formula & space group & case & functional & remark & result \\
\hline
HfVGe & P4/nmm & - & MS0 & doubtful: it includes the strain energy of another functional's geometry & formation energy per atom -0.7 eV atom⁻¹ \\
BaSe2S(100) surface & No. 113 & film 3.5 angstroms in thickness & r²SCAN & - & calculated lowest direct bandgap 1.086 eV \\
W6Ti & No. 166 & Hf(Ti) center, 1 in every 4 substituted & r²SCAN & - & electronic density of states near the Fermi level (within about 0.4 eV) 0.442 states/eV per atom \\
Mg2CdZn2O5 & Imm2 & Cu substituting for Zn (site 1 of 2), 1 in 10 & r²SCAN+rVV10 & doubtful: it includes the strain energy of another functional's geometry & ΔE_sub 2.6 eV \\
PdV & No. 62 & - & HSE06 & doubtful: it includes the strain energy of another functional's geometry & formation energy per atom -0.2 eV atom⁻¹ \\
In5AlP4Sb2 & Cm & - & evGW0@r²SCAN & - & calculated E_gap 0.5 eV \\
rock-salt VN & Fm-3m & - & MN12-L & - & electronic density of states near the Fermi level (within about 0.4 eV) 0.820 states/eV per atom \\
Zn2LaBaSi2 & No. 164 & - & GGA-PBEsol & - & formation energy per atom -0.5 eV atom⁻¹ \\
ordered HfTa0.5Nb0.5O4(010) surface & No. 35 & film 10.2 angstroms in thickness & HSE12s & doubtful: it includes the strain energy of another functional's geometry & specific surface energy 0.9 J m⁻² \\
ordered YTe0.5S0.5(11-20) surface & No. 194 & film 8.0 angstroms in thickness & GGA-PBEsol & - & electronic density of states near the Fermi level (within about 0.2 eV) 0.754 states/eV per atom \\
AuZn2Ga & - & (110) film, about 7 Å thick & r²SCAN & - & electronic density of states near the Fermi level (within about 0.2 eV) 0.287 states/eV per atom \\
Pd3NiS8 & R-3m & - & N12 & doubtful: it includes the strain energy of another functional's geometry & formation energy per atom -0.1 eV atom⁻¹ \\
A15 BiNb3 & - & neutral Va(Nb) center, 32-atom simulation cell, Bi-rich chemical potentials & GGA-PBEsol & - & E_f 2.1 eV \\
NbS & No. 156 & Ba(Nb) center, 1 in every 18 substituted & r²SCAN & - & electronic density of states near the Fermi level (within about 0.4 eV) 0.608 states/eV per atom \\
Cd3SSeTe & No. 9 & - & Stillinger-Weber (force field) & - & modulus of rigidity (Hill average) 28.69 GPa; modulus of elasticity (Hill average) 72.52 GPa; ν_VRH 0.264; longitudinal wave velocity of the polycrystalline aggregate 4.008 km/s; S-wave velocity of the polycrystalline material 2.270 km/s; Debye temperature derived from elastic moduli 245.7 K \\
TaInOBr4 & No. 1 & neutral Va(Br) center (site 1 of 2), supercell of 28 atoms & r²SCAN+rVV10 & - & average nearest-neighbor outward relaxation at the defect site 0.406 Å; largest atomic shift in the host crystal 0.411 Å \\